First-principles data

| Crystal | Space group | Functional | Result |
|---|---|---|---|
| Mg2Au3 | I4/mmm | DFT (r2SCAN) | mean net atomic charge of Mg from Bader analysis 1.63 e; mean net atomic charge of Au from Bader analysis -1.09 e |
| Hf5TaFe4 | P4/mmm | DFT (r2SCAN) | mean net atomic charge of Hf from Bader analysis 1.19 e; mean net atomic charge of Ta from Bader analysis -0.75 e; mean net atomic charge of Fe from Bader analysis -1.30 e |
| TlAg3MnSe4 | P-43m | r2SCAN+rVV10 | mean net atomic charge of Tl from Bader analysis 0.63 e; mean net atomic charge of Ag from Bader analysis 0.31 e; mean net atomic charge of Mn from Bader analysis 1.05 e; mean net atomic charge of Se from Bader analysis -0.66 e |
| Sr2Ni2Zn3 | C2/m | DFT (r2SCAN) | mean net atomic charge of Sr from Bader analysis 1.25 e; mean net atomic charge of Ni from Bader analysis -0.74 e; mean net atomic charge of Zn from Bader analysis -0.34 e |
| Cr2XeF10 | P-1 | r2SCAN+U+rVV10 | mean net atomic charge of Cr from Bader analysis 2.32 e; mean net atomic charge of Xe from Bader analysis 1.30 e; mean net atomic charge of F from Bader analysis -0.59 e |
| Li5VO4F | Cc | r2SCAN+U | mean net atomic charge of Li from Bader analysis 0.90 e; mean net atomic charge of V from Bader analysis 2.07 e; mean net atomic charge of O from Bader analysis -1.41 e; mean net atomic charge of F from Bader analysis -0.93 e |
| EuPdP | P6_3/mmc | DFT (r2SCAN) | mean net atomic charge of Eu from Bader analysis 1.48 e; mean net atomic charge of Pd from Bader analysis -0.56 e; mean net atomic charge of P from Bader analysis -0.92 e |
| Sr2FeSnO6 | P4/mmm | r2SCAN+U | mean net atomic charge of Sr from Bader analysis 1.64 e; mean net atomic charge of Fe from Bader analysis 1.99 e; mean net atomic charge of Sn from Bader analysis 2.60 e; mean net atomic charge of O from Bader analysis -1.31 e |
| Hg(OH)F (mercury(II) hydroxide fluoride) | P2_12_12_1 | DFT (r2SCAN) | mean net atomic charge of Hg from Bader analysis 1.18 e; mean net atomic charge of O from Bader analysis -1.08 e; mean net atomic charge of H from Bader analysis 0.66 e; mean net atomic charge of F from Bader analysis -0.76 e |
| Li3PmTb2S6 | C2/m | DFT (r2SCAN) | mean net atomic charge of Li from Bader analysis 0.91 e; mean net atomic charge of Pm from Bader analysis 1.94 e; mean net atomic charge of Tb from Bader analysis 1.94 e; mean net atomic charge of S from Bader analysis -1.43 e |
| ThSiTe | I4/mmm | r2SCAN+rVV10 | mean net atomic charge of Th from Bader analysis 1.81 e; mean net atomic charge of Si from Bader analysis -0.79 e; mean net atomic charge of Te from Bader analysis -1.02 e |
| Sc6SnAs2S3 | C2/m | DFT (r2SCAN) | mean net atomic charge of Sc from Bader analysis 1.63 e; mean net atomic charge of Sn from Bader analysis -1.58 e; mean net atomic charge of As from Bader analysis -1.78 e; mean net atomic charge of S from Bader analysis -1.55 e |
| ScPd2InGa2 | P-3m1 | DFT (r2SCAN) | mean net atomic charge of Sc from Bader analysis 1.54 e; mean net atomic charge of Pd from Bader analysis -0.98 e; mean net atomic charge of In from Bader analysis 0.36 e; mean net atomic charge of Ga from Bader analysis 0.03 e |
| K2Ce2VS6 | C2/m | r2SCAN+rVV10 | mean net atomic charge of K from Bader analysis 0.82 e; mean net atomic charge of Ce from Bader analysis 1.94 e; mean net atomic charge of V from Bader analysis 1.47 e; mean net atomic charge of S from Bader analysis -1.17 e |
| BaAg3In3 | Pmmn | DFT (r2SCAN) | mean net atomic charge of Ba from Bader analysis 1.26 e; mean net atomic charge of Ag from Bader analysis -0.51 e; mean net atomic charge of In from Bader analysis 0.09 e |
| Y3TiBi5 | P63/mcm | r2SCAN+rVV10 | mean net atomic charge of Y from Bader analysis 1.61 e; mean net atomic charge of Ti from Bader analysis 1.15 e; mean net atomic charge of Bi from Bader analysis -1.20 e |